Calculated properties

Tm2O2Se (#164) by HSE06 (remark: 4f levels left out) → computed band-gap energy 3.08 eV
TlLu2Te6 (#139) by vdW-DF-cx → enthalpy of formation -0.75 eV per atom
ordered Cs0.5K2.5OI (#123) by r²SCAN+rVV10 → enthalpy of formation -1.41 eV per atom
O3-NaRhO2 (R-3m) by r²SCAN → net spin moment 0.00 μB/atom
SrLa3SnSe3 (#221) by r²SCAN+rVV10 → enthalpy of formation -1.98 eV per atom
Cs2NiI6 (#139) by HSE06 with spin-orbit coupling → offset of the lowest direct bandgap above the fundamental bandgap (HSE06 hybrid functional with spin–orbit interaction) 0.34 eV, HSE06 band gap reduction due to spin-orbit coupling 0.18 eV
brannerite-type MgV2O6 (#12) by r²SCAN, of the electrons alone → birefringence δ 0.419, refractive index n 2.218
KAuI2 (#140) by r²SCAN+rVV10 → net spin moment 0.00 μB/atom